Computed values

## K3TaSe4 [Pmn21]
r²SCAN+rVV10 results
E_form: -1.2 eV per atom

## BaNi₅Ga₃ [Pmma]
DFT (r2SCAN) results
E_form: -0.3 eV per atom

## CaTbAlTe₄ [Pnma]
r²SCAN+rVV10 results
E_form: -1.3 eV per atom

## Gd₆AcSc₇O₁₄ [R3̄]
DFT (r2SCAN) results
E_form: -3.1 eV per atom